First-principles data

Q: What does DFT-LDA give for the (11-20) surface of CuPt-ordered InGaP2 in R3m (8.0 Å film) (remark: doubtful: it includes the strain energy of another functional's geometry)?
A: The surface energy per unit area is 0.8 J m⁻².